rhombohedral Sr2Y intermetallic (R-3m)
functional: GGA-PBEsol
remark: doubtful
in-plane Drude plasma frequency: 2.011 eV

tetragonal HfRhPtSi (hafnium rhodium platinum silicide) (I-4m2), using the HfRhPtAl cell parameters
functional: GGA-PBEsol
remark: doubtful
in-plane Drude plasma frequency: 3.510 eV
bare c-axis plasma frequency ωp,c: 3.798 eV
basal-plane resistivity scaling figure of merit (ρ0λ): 10.12 10⁻¹⁶ Ω m²

Sn5Si (P-62m)
functional: r²SCAN
in-plane Drude plasma frequency: 10.14 eV
ρ0λ averaged over transport directions: 7.043 10⁻¹⁶ Ω m²
basal-plane resistivity scaling figure of merit (ρ0λ): 7.105 10⁻¹⁶ Ω m²
ρ0 × λ (∥ c): 6.923 10⁻¹⁶ Ω m²

tetragonal ZrRhPtIn intermetallic (I-4m2)
functional: r²SCAN
remark: doubtful
in-plane Drude plasma frequency: 1.778 eV
basal-plane resistivity scaling figure of merit (ρ0λ): 61.65 10⁻¹⁶ Ω m²

hexagonal Ru2Pt intermetallic (P-62m), using the Ru2Ni cell parameters
functional: GGA-PBEsol
remark: doubtful
in-plane Drude plasma frequency: 6.148 eV

ZrCuAg (I4mm), on the lattice of ZrPdAg
functional: r²SCAN
remark: doubtful
in-plane Drude plasma frequency: 2.053 eV
bare c-axis plasma frequency ωp,c: 1.305 eV

tetragonal HfRhPtMg intermetallic (I-4m2)
functional: GGA-PBEsol
remark: doubtful
in-plane Drude plasma frequency: 2.555 eV
bare c-axis plasma frequency ωp,c: 7.684 eV
basal-plane resistivity scaling figure of merit (ρ0λ): 46.11 10⁻¹⁶ Ω m²

tetragonal CuInSb (copper indium antimonide) (P4/nmm)
functional: GGA-PBEsol
remark: doubtful
in-plane Drude plasma frequency: 7.513 eV
bare c-axis plasma frequency ωp,c: 6.728 eV

AuInSb (P4/nmm)
functional: GGA-PBEsol
remark: doubtful
in-plane Drude plasma frequency: 6.443 eV

Cu2AgZn (P4/mmm)
functional: r²SCAN
remark: doubtful
in-plane Drude plasma frequency: 8.944 eV
ρ0λ averaged over transport directions: 7.830 10⁻¹⁶ Ω m²
basal-plane resistivity scaling figure of merit (ρ0λ): 7.407 10⁻¹⁶ Ω m²

tetragonal Ag2RhCu intermetallic (P4mm)
functional: GGA-PBEsol
in-plane Drude plasma frequency: 5.679 eV
bare c-axis plasma frequency ωp,c: 4.268 eV
ρ0λ averaged over transport directions: 8.487 10⁻¹⁶ Ω m²
basal-plane resistivity scaling figure of merit (ρ0λ): 7.013 10⁻¹⁶ Ω m²
ρ0 × λ (∥ c): 14.65 10⁻¹⁶ Ω m²
polycrystalline Poisson's ratio ν (Hill average): 0.363

tetragonal TiIrRhIn intermetallic (I-4m2)
functional: GGA-PBEsol
remark: doubtful
in-plane Drude plasma frequency: 2.098 eV

tetragonal Zr4Cu intermetallic (I4/mmm), using the Zr4Ag cell parameters
functional: GGA-PBEsol
remark: doubtful
in-plane Drude plasma frequency: 3.130 eV

D1a MoNi4
functional: r²SCAN
remark: doubtful
in-plane Drude plasma frequency: 2.935 eV

tetragonal TiRhPtIn intermetallic (I-4m2)
functional: GGA-PBEsol
remark: doubtful
in-plane Drude plasma frequency: 1.730 eV
basal-plane resistivity scaling figure of merit (ρ0λ): 51.31 10⁻¹⁶ Ω m²

rhombohedral LaScSe2 (lanthanum scandium selenide) (R3m), using the YScSe2 cell parameters
functional: GGA-PBEsol
remark: doubtful
in-plane Drude plasma frequency: 2.899 eV
bare c-axis plasma frequency ωp,c: 2.110 eV